Computed values

At the r²SCAN level, Y5Pd2Cd in I4/mcm shows a density of 6.14 g/cc, a decomposition energy ΔE_d (compound minus competing phases) of 28 meV atom⁻¹, a cohesive energy per atom of 4.29 eV/atom and a D(E_F) of 0.99 per eV per atom.
According to r²SCAN, 6H hexagonal perovskite Ba3SrTa2O9 has a density of 6.74 g/cc, a decomposition energy ΔE_d (compound minus competing phases) of -31 meV atom⁻¹ and a cohesive energy per atom of 6.57 eV/atom.